Simulation summary

Task: estimate the DFT (r2SCAN) result for the P_{In} defect in Bi2Te3-type In2Te3 (1 in 14) (remark: doubtful: it includes the strain energy of another functional's geometry).
Answer: ΔE_sub 0.71 eV

Task: estimate the hybrid DFT (HSE06) result for the O_{i} (q = 0) defect in Co2PtNi (P4/mmm) (32-atom cell).
Answer: total spin magnetic moment of the cell 43.37 μB and highest spin magnetic moment among all atomic sites 2.300 μB